According to optB88-vdW, N2NbTi in P-6m2 (ε_[0001] = +1%, uniaxial) has a near-Fermi-level density of states (DOS, window half-width ≈ 0.2 eV) of 0.466 states/eV per atom, a mean Fermi speed of 3.487 10⁵ m/s, an energy difference ΔE with respect to the unstrained lattice of 1.751 meV/atom and an axial stress under uniaxial loading (tensile positive) of 5.678 GPa. According to GGA-PBEsol, a two-dimensional crystal of LaTe3 has a near-Fermi-level density of states (DOS, window half-width ≈ 0.2 eV) of 0.223 states/eV per atom. According to GGA-PBE, a two-dimensional crystal of MoReSe4 (with the lattice vectors of MoReS4) has a near-Fermi-level density of states (DOS, window half-width ≈ 0.2 eV) of 0.380 states/eV per atom. According to GGA-PBE, PdNiAuZn in F-43m (remark: doubtful) has a near-Fermi-level density of states (DOS, window half-width ≈ 0.2 eV) of 0.550 states/eV per atom. According to r2SCAN meta-GGA, AlB2-type B2Ta in P6/mmm has a near-Fermi-level density of states (DOS, window half-width ≈ 0.2 eV) of 0.319 states/eV per atom and a mean Fermi speed of 9.109 10⁵ m/s. At the GGA-PBE level, cubic double perovskite CrO6ReSr2 ((111)-plane biaxial strain: -3%) (remark: doubtful) shows a near-Fermi-level density of states (DOS, window half-width ≈ 0.2 eV) of 0.239 states/eV per atom, a spin polarization near E_F of -99.73 %, a largest atomic spin magnetic moment of 2.267 Bohr magnetons, an energy difference ΔE with respect to the unstrained lattice of 22.23 meV/atom and a ⟨σ_∥⟩ (tension positive) of -9.804 GPa. At the GGA-PBE level, CaFe2P2 in I4/mmm (external pressure of 2.5 GPa) shows a near-Fermi-level density of states (DOS, window half-width ≈ 0.2 eV) of 0.416 states/eV per atom. At the GFN1-xTB (tight binding) level, CSi7 in Cm shows a near-Fermi-level density of states (DOS, window half-width ≈ 0.2 eV) of 0.037 states/eV per atom. According to GGA-PBE, Fe3NV in P4/mmm ((110)-plane biaxial strain: -1.5%) (remark: doubtful) has a near-Fermi-level density of states (DOS, window half-width ≈ 0.2 eV) of 0.885 states/eV per atom, a spin polarization near E_F of -32.75 % and a largest atomic spin magnetic moment of 2.636 Bohr magnetons. At the GGA-PBE level, Li2BaGa2 in I4/mmm shows a near-Fermi-level density of states (DOS, window half-width ≈ 0.2 eV) of 0.391 states/eV per atom. At the GGA-PBEsol level, Ge3PdPt3Si in Pm shows a near-Fermi-level density of states (DOS, window half-width ≈ 0.2 eV) of 0.246 states/eV per atom. According to GGA-PBE, LuYOsAg in F-43m has a near-Fermi-level density of states (DOS, window half-width ≈ 0.2 eV) of 0.549 states/eV per atom and a mean Fermi speed of 5.702 10⁵ m/s. At the rev-vdW-DF2 level, B2NP in P-3m1 shows a near-Fermi-level density of states (DOS, window half-width ≈ 0.2 eV) of 0.288 states/eV per atom and a mean Fermi speed of 9.725 10⁵ m/s. According to r2SCAN+D3(BJ), HfSe3TeZr in P3m1 ((0001)-plane biaxial strain: -0.5%) has a near-Fermi-level density of states (DOS, window half-width ≈ 0.2 eV) of 0.145 states/eV per atom, an energy difference ΔE with respect to the unstrained lattice of 0.563 meV/atom and a ⟨σ_∥⟩ (tension positive) of -0.649 GPa. At the PW91 level, a two-dimensional crystal of NbTaTe4 shows a near-Fermi-level density of states (DOS, window half-width ≈ 0.2 eV) of 0.915 states/eV per atom. At the r2SCAN meta-GGA level, CN2NbTa2 in Pm shows a near-Fermi-level density of states (DOS, window half-width ≈ 0.2 eV) of 0.213 states/eV per atom. According to DFT-LDA, CrP in P6_3/mmc has a near-Fermi-level density of states (DOS, window half-width ≈ 0.2 eV) of 0.598 states/eV per atom and a mean Fermi speed of 3.596 10⁵ m/s. According to PBEsol+D3(BJ), zinc-blende BiGa in F-43m has a near-Fermi-level density of states (DOS, window half-width ≈ 0.2 eV) of 0.083 states/eV per atom, a modulus of rigidity (Hill average) of 21.87 GPa, an E_Hill of 56.85 GPa, an elastic modulus C11 of 66.83 GPa, an elastic modulus C12 of 37.53 GPa and an elastic modulus C44 of 28.61 GPa. According to PBE+D3, Ba3Cu3Ge2Si in R32 has a near-Fermi-level density of states (DOS, window half-width ≈ 0.2 eV) of 0.673 states/eV per atom. At the BLYP level, La3Sc in Imm2 (ε_[010] = +2.4%, uniaxial) (remark: doubtful: the average over energy may be far from the value at the Fermi level itself, and can even change the other way) shows a near-Fermi-level density of states (DOS, window half-width ≈ 0.2 eV) of 1.889 states/eV per atom. At the GGA-PBEsol level, CGe2Pb3 in I-4m2 shows a near-Fermi-level density of states (DOS, window half-width ≈ 0.2 eV) of 0.302 states/eV per atom. At the WC level, Nb3W in R-3m (with the lattice vectors of WMo3) shows a near-Fermi-level density of states (DOS, window half-width ≈ 0.2 eV) of 0.965 states/eV per atom and a mean Fermi speed of 6.288 10⁵ m/s. According to GGA-PBEsol, Fe2CoNi in Pmmm (+1% uniaxial strain along [010], other dimensions held) has a near-Fermi-level density of states (DOS, window half-width ≈ 0.2 eV) of 1.078 states/eV per atom, a mean Fermi speed of 2.839 10⁵ m/s, a spin polarization near E_F of -42.44 % and a largest atomic spin magnetic moment of 2.502 Bohr magnetons. According to DFT-LDA, GeNi2 in P6_3/mmc has a near-Fermi-level density of states (DOS, window half-width ≈ 0.2 eV) of 0.643 states/eV per atom.